DFT results

Formula	Case	Functional	Remark	Length of the new carbon–hydrogen bond in the reaction product [Å]
H-covered 4H-SiC(0001) with one adatom bound to each topmost Si	etch step (*C)SiF3 + HF(g) + H2O(g) → *CH + H2O(g) + SiF4(g) (HF breaking the last Si-C back bond, with H2O as the proton's relay; once the site has reacted with 2 HF), 0.98 nm² cell	r²SCAN+rVV10	may include the relief of strain in an etched pit; on the hexagonally stacked one of this polytype's two terraces	1.08
low-cristobalite SiO₂(101) carrying 4.9 single silanol (≡Si–OH) sites per nm²	etch step (*CH2)SiF3 + HF(g) → *CH3 + SiF4(g) (HF breaking the last Si-C back bond), 1.63 nm² cell	r²SCAN+rVV10	-	1.09